According to HLE17, a (100)-oriented SrHfIr₂Al surface (I4̄m2, no. 119) (12.7 Å thick film) has an E_vac − EF of 3.99 eV.
At the DFT (PBEsol) level, a (110)-oriented Y₂SbTe surface (P4/mmm, no. 123) (12.2 Å thick film) shows an E_vac − EF of 3.39 eV.
At the vdW-DF3-opt1 level, a (0001)-oriented Ca₃Sn surface (P6₃/m, no. 176) (11.0 Å thick film) shows an E_vac − EF of 3.19 eV.
According to r2SCAN meta-GGA, a (101)-oriented Sc₂TiRh₃ surface (P4/mmm, no. 123) (11.9 Å thick film) has an E_vac − EF of 3.48 eV.
According to r²SCAN+SOC, a (100)-oriented PtAgCu₂ surface (I4/mmm, no. 139) (8.0 Å thick film) has an E_vac − EF of 4.79 eV.
According to DFT (PBEsol), a (101)-oriented Nb₅VW₄ surface (P4/mmm, no. 123) (9.4 Å thick film) has an E_vac − EF of 3.94 eV.
At the HSE12s level, a (100) slab of ScPd₇Ge₂ (slab thickness of about 8 Å, surface indexed in the ordered cell) shows an E_vac − EF of 4.54 eV.
At the BEEF-vdW level, the (110) surface of CuZnBi (F-43m) (4.4 Å film) shows an E_vac − EF of 3.51 eV.
At the r2SCAN meta-GGA level, a (100)-oriented ScZn₂Ga₂ surface (I4/mmm, no. 139) (7.8 Å thick film) shows an E_vac − EF of 4.33 eV.
At the r2SCAN meta-GGA level, a (110)-oriented FeCo₂Al₃ surface (P4/mmm, no. 123) (8.0 Å thick film) (remark: doubtful) shows an E_vac − EF of 4.67 eV.
According to HSE06 hybrid DFT, a (010)-oriented CoSn₄ surface (Ccce, no. 68) (11.5 Å thick film) has an E_vac − EF of 4.31 eV.
According to DFT (PBEsol), a (100) slab of RhPdAs (thickness: approx. 8 Å, indexing: ordered cell, substitution: Ir for outermost Rh) has an E_vac − EF of 4.97 eV.
According to SCAN+rVV10, a (101̄0)-oriented Mg₃Y₃PtSi₂ surface (P6̄2m, no. 189) (12.4 Å thick film) has an E_vac − EF of 2.98 eV.
At the DFT (PBEsol) level, the (010) surface of PuNiC2 (Amm2) (6.8 Å film) shows an E_vac − EF of 3.86 eV.
At the r2SCAN meta-GGA level, a (110)-oriented MgZrRuRh surface (F4̄3m, no. 216) (6.7 Å thick film) shows an E_vac − EF of 4.32 eV.
According to r2SCAN meta-GGA, a (100) slab of VRh₈ (~8 Å thick ({110} of the parent cubic lattice)) has an E_vac − EF of 4.41 eV.
According to DFT (PBEsol), a (010)-oriented Co₂Hf₃Ge₄ surface (C2/m, no. 12) (6.0 Å thick film) has an E_vac − EF of 4.44 eV.
At the DFT-LDA level, a (001)-oriented ZrPtGe surface (Pnma, no. 62) (7.7 Å thick film) (remark: doubtful) shows an E_vac − EF of 4.25 eV.
At the r2SCAN meta-GGA level, the (110) surface of ScVFe2 (P4/mmm) (8.2 Å film) (remark: doubtful: a missing or small moment may come from starting with too little spin, or none) shows an E_vac − EF of 4.08 eV.
At the r2SCAN meta-GGA level, a (110)-oriented La₂RhPdGe₄ surface (Amm2, no. 38) (7.7 Å thick film) shows an E_vac − EF of 3.69 eV.
According to DFT (PBEsol), a (101)-oriented Ba₄Sr₄Ca₅ surface (I4/m, no. 87) (5.5 Å thick film) has an E_vac − EF of 2.43 eV.
According to DFT (PBEsol), the (110) surface of TiNiZnIn (F-43m) (4.4 Å film) has an E_vac − EF of 4.47 eV.
According to DFT (PBEsol), a (010) film of Pd3Te2 (about 11 Å thick) has an E_vac − EF of 4.57 eV.
At the DFT (PBEsol) level, a (100)-oriented LaCo₂Ga₅ surface (Immm, no. 71) (9.9 Å thick film) shows an E_vac − EF of 4.29 eV.
According to r2SCAN meta-GGA, a (100)-oriented CeAgAs₂ surface (P4/nmm, no. 129) (4.0 Å thick film) has an E_vac − EF of 4.08 eV.
According to r2SCAN meta-GGA, a (100) film of IrNi4 (about 8 Å thick ({310} on the underlying cubic axes)) (remark: doubtful) has an E_vac − EF of 4.74 eV.
At the DFT (PBEsol) level, a (101)-oriented Ba₃CaMg₂ surface (P4/mmm, no. 123) (8.2 Å thick film) shows an E_vac − EF of 2.63 eV.
According to DFT (PBEsol), a (101̄0)-oriented Y₃PtIn₃Sn₂ surface (P6̄2m, no. 189) (6.5 Å thick film) (remark: doubtful) has an E_vac − EF of 3.61 eV.
At the r²SCAN+SOC level, a (001)-oriented Ta₂WMo₈ surface (C2/m, no. 12) (6.8 Å thick film) shows an E_vac − EF of 3.71 eV.
At the HSE12 level, the (101) surface of VRu3Ge2 (P4/mmm) (8.5 Å film) (remark: doubtful) shows an E_vac − EF of 4.37 eV.
According to r2SCAN meta-GGA, a (110)-oriented W₅As₄ surface (I4/m, no. 87) (20.3 Å thick film) has an E_vac − EF of 4.13 eV.
According to vdW-DF-C09, a (101)-oriented Hf₅SnSb₂ surface (I4/mcm, no. 140) (10.0 Å thick film) has an E_vac − EF of 3.72 eV.